SnSiO4 [Cmmm, no. 65]
functional: HSE06
calculated band gap: 4.25 eV

SrSnZr2O6 [R3]
functional: DD-r2SCANH
calculated band gap: 4.77 eV

Ti2RuNiP2 [I-42d, no. 122]
functional: r2SCAN
calculated band gap: 0.57 eV

Cd4Hg2S5Se [P3m1]
functional: HSEsol
calculated band gap: 0.73 eV

BaMg5Au2 [Immm, no. 71]
functional: vdW-DF-C09
calculated band gap: 0.00 eV

C8H6O4S2W [P-1, no. 2]
functional: HSE06+D3
calculated band gap: 2.65 eV

Li2MgCoN2 [R3m, no. 160]
functional: HSE06
remark: not the ground state; doubtful
calculated band gap: 1.04 eV

HfNiSi3 [P2/m], -0.8% biaxial strain in the (100) plane
functional: HSE06
calculated band gap: 0.00 eV

Sc6S2Se2Te5 [C2/m, no. 12], P = 1 GPa
functional: HSE06+D3
calculated band gap: 1.11 eV

In2Al4As5Bi [P3m1, no. 156]
functional: HSE06
calculated band gap: 0.35 eV

SrCaY4O8 [Amm2, no. 38], (001) biaxial strain, ε = +1.2%
functional: HSE06
calculated band gap: 4.71 eV

dialuminum triselenide [Imm2, no. 44]
functional: r2SCAN
calculated band gap: 2.01 eV
measured: Al2Se3 (defect wurtzite, P63mc): band gap 3.1 eV (300 K)

LiZn2GaS4 [I-42m, no. 121]
functional: B1WC
calculated band gap: 3.54 eV

CaZrSe3 [Pnma], on the lattice of SrZrSe3
functional: TASK
calculated band gap: 1.28 eV

Cd2Zn4S5Se [P3m1, no. 156]
functional: HSE06
calculated band gap: 1.65 eV

wurtzite mercury(II) sulfide
functional: HSE06+D3(BJ)
calculated band gap: 0.53 eV
measured: HgS (phase not stated): band gap 2.0 eV (pigment vermilion)